1. isolated Co_ad on Cu(111) with a 1/4 ML C adlayer: transition-state theory on RPBE with r²SCAN+rVV10's prefactor (remark: not checked against measurements; the adatom is metastable, as it's lower once it enters or rearranges the surface; functionals disagree on its spin; the added element's arrangement is assumed) hop frequency per pathway in the easiest direction at 25 °C 3.6e-22 s⁻¹, hop frequency per pathway in the easiest direction at 100 °C 2.8e-15 s⁻¹, hop frequency per pathway in the easiest direction at 250 °C 2.1e-07 s⁻¹, hop frequency per pathway in the easiest direction at 400 °C 0.0048 s⁻¹
2. isolated Ni adatom on Al(111) under 3% biaxial compressive strain: transition-state theory on RPBE with r²SCAN+rVV10's prefactor (remark: not checked against measurements; only a scale, as the barrier is under 3 kT) hop frequency per pathway in the easiest direction at 25 °C 2.8e+11 s⁻¹, hop frequency per pathway in the easiest direction at 100 °C 4.6e+11 s⁻¹, hop frequency per pathway in the easiest direction at 250 °C 7.9e+11 s⁻¹, hop frequency per pathway in the easiest direction at 400 °C 1.1e+12 s⁻¹
3. Co on Ir(111)-supported pseudomorphic bilayer Pt (one adatom): transition-state theory on RPBE with r²SCAN+rVV10's prefactor (remark: not checked against measurements; the added element's arrangement is assumed; only a scale, as the barrier is under 3 kT) hop frequency per pathway in the easiest direction at 400 °C 1.4e+11 s⁻¹
4. a single Mg adatom on bare TaC(100): transition-state theory on RPBE with r²SCAN+rVV10's prefactor (remark: the same calculation in r2SCAN+rVV10 missed its lab check on barriers) hop frequency per pathway in the easiest direction at 25 °C 1.6e+09 s⁻¹, hop frequency per pathway in the easiest direction at 100 °C 6.8e+09 s⁻¹, hop frequency per pathway in the easiest direction at 250 °C 3.6e+10 s⁻¹, hop frequency per pathway in the easiest direction at 400 °C 9e+10 s⁻¹
5. Y adatom on W(100): transition-state theory on r²SCAN+rVV10 (remark: this method missed its lab check on barriers; the program warned about an electronic state; the slab's magnetism may be an artefact) hop frequency per pathway in the easiest direction at 25 °C 2.3 s⁻¹, hop frequency per pathway in the easiest direction at 100 °C 620 s⁻¹, hop frequency per pathway in the easiest direction at 250 °C 370000 s⁻¹, hop frequency per pathway in the easiest direction at 400 °C 1.3e+07 s⁻¹
6. a single Ti adatom on Ni(100): transition-state theory on RPBE (remark: the same calculation in r2SCAN+rVV10 missed its lab check on barriers) hop frequency per pathway in the easiest direction at 25 °C 160 s⁻¹, hop frequency per pathway in the easiest direction at 100 °C 19000 s⁻¹, hop frequency per pathway in the easiest direction at 250 °C 4.2e+06 s⁻¹, hop frequency per pathway in the easiest direction at 400 °C 8.4e+07 s⁻¹
7. W on Rh(111)-supported pseudomorphic bilayer Ru (one adatom): transition-state theory on RPBE with PBEsol's prefactor (remark: not checked against measurements; the added element's arrangement is assumed) hop frequency per pathway in the easiest direction at 25 °C 160 s⁻¹, hop frequency per pathway in the easiest direction at 100 °C 18000 s⁻¹, hop frequency per pathway in the easiest direction at 250 °C 3.9e+06 s⁻¹, hop frequency per pathway in the easiest direction at 400 °C 7.6e+07 s⁻¹
8. Nb adatom on Mo(211): transition-state theory on PBEsol with r²SCAN+rVV10's prefactor (remark: the same calculation in r2SCAN+rVV10 missed its lab check on barriers) hop frequency per pathway in the easiest direction at 25 °C 5300 s⁻¹, hop frequency per pathway in the easiest direction at 100 °C 300000 s⁻¹, hop frequency per pathway in the easiest direction at 250 °C 2.9e+07 s⁻¹, hop frequency per pathway in the easiest direction at 400 °C 3.7e+08 s⁻¹
9. Cr adatom on Ru(0001): transition-state theory on r²SCAN+rVV10 (remark: this method missed its lab check on barriers; functionals disagree on its spin; only a scale, as the barrier is under 3 kT) hop frequency per pathway in the easiest direction at 400 °C 1.6e+11 s⁻¹
10. isolated Pt atom on a WS₂ monolayer under 3% in-plane biaxial tensile strain: transition-state theory on rev-vdW-DF2 with r²SCAN+rVV10's prefactor (remark: the same calculation in r2SCAN+rVV10 missed its lab check on barriers) hop frequency per pathway in the easiest direction at 25 °C 59 s⁻¹, hop frequency per pathway in the easiest direction at 100 °C 9400 s⁻¹, hop frequency per pathway in the easiest direction at 250 °C 3e+06 s⁻¹, hop frequency per pathway in the easiest direction at 400 °C 7.4e+07 s⁻¹